{"compound": "SrCoO2F", "space_group": "Pna21, orthorhombic", "method": "r²SCAN+U", "calculated Eg (direct) [eV]": 1.91}
{"compound": "BaGe(BO3)2", "space_group": "R-3c", "method": "HSE06 hybrid DFT", "calculated Eg (direct) [eV]": 6.40}
{"compound": "NaLiHgO2", "space_group": "P4/nmm, tetragonal", "method": "HSE06 hybrid DFT", "calculated Eg (direct) [eV]": 3.65}
{"compound": "MgAl2(AsO4)2(OH)2·8H2O", "space_group": "P-1, triclinic", "method": "HSE06 hybrid DFT", "calculated Eg (direct) [eV]": 6.39}
{"compound": "CuGe2O5", "space_group": "Pmma", "method": "r2SCAN meta-GGA", "calculated Eg (direct) [eV]": 1.91}
{"compound": "SrO2 (strontium peroxide)", "space_group": "R-3, rhombohedral", "method": "r2SCAN meta-GGA", "calculated Eg (direct) [eV]": 2.41}
{"compound": "ZnInSbTe", "space_group": "R3m, rhombohedral", "method": "r²SCAN+rVV10", "calculated Eg (direct) [eV]": 0.67}
{"compound": "PtSi2O6", "space_group": "C2/c", "method": "r2SCAN meta-GGA", "calculated Eg (direct) [eV]": 2.19}
{"compound": "ScAlZrSe5", "space_group": "C2/m, monoclinic", "method": "r²SCAN+rVV10", "calculated Eg (direct) [eV]": 1.14}
{"compound": "CoSnO4", "space_group": "Pnma, orthorhombic", "method": "r²SCAN+U+rVV10", "calculated Eg (direct) [eV]": 1.50}
{"compound": "MgOs2O6", "space_group": "R3, rhombohedral", "method": "HSE06 hybrid DFT", "calculated Eg (direct) [eV]": 1.97, "density ρ [g cm⁻³]": 8.30, "ΔE vs. competing phases [meV per atom]": 110}
{"compound": "HfO(NO3)2 (hafnyl nitrate)", "space_group": "P-1, triclinic", "method": "r²SCAN+rVV10", "calculated Eg (direct) [eV]": 3.97}